Simulation summary

Calculations on orthorhombic Ba3CeSe7 (space group No. 44) with r²SCAN+rVV10 yield a largest eigenvalue of κ_lat (r2SCAN, phonon BTE, T = 300 K) of 1.65 W/m·K. With r²SCAN+rVV10, we obtain for CuAlSnSe4 (space group I-4) a largest eigenvalue of κ_lat (r2SCAN, phonon BTE, T = 300 K) of 5.97 W/m·K. With r²SCAN+rVV10, we obtain for sillimanite (Al2SiO5) (space group Pnma) a largest eigenvalue of κ_lat (r2SCAN, phonon BTE, T = 300 K) of 27.98 W/m·K. With r²SCAN+rVV10, we obtain for tetragonal Rb2MgSnTe4 (space group No. 121) a largest eigenvalue of κ_lat (r2SCAN, phonon BTE, T = 300 K) of 1.78 W/m·K.